Computed values

formula; system; method; remark; result
α-In2Se3-type monolayer of GaInS3 (S-Ga-S-In-S from the bottom); the polar form is the one with its fourfold metal below, in the reversed form with its fourfold metal above, on the polar form's lattice; r²SCAN; not checked against measurements; "E − E_polar 566.00 meV per 5-atom cell; electrostatic potential difference (top vacuum minus bottom vacuum) 1.364 V"
α-In2Se3-type monolayer of AlGaSe3 (Se-Al-Se-Ga-Se from the bottom); the polar form is the one with its fourfold metal below, lowest form kept from a search in a 1×1 cell, on the polar form's lattice, space group P3m1; r2SCAN+rVV10; "not checked against measurements; only roughly relaxed, and may have returned to the polar or another known form"; "E − E_polar -321.00 meV per 5-atom cell; unsigned electrostatic potential step across it 1.73 V; thickness measured from the bottom atomic plane to the top atomic plane 6.21 Å"
α-In2Se3-structured AlGaS2Se monolayer ordered S-Al-Se-Ga-S from its bottom face; the polar form is the one with its fourfold metal below, in a form with sixfold metals and the middle anion centred (AbCaB), on its own relaxed lattice; LDA; not checked against measurements; E − E_polar -161.19 meV per 5-atom cell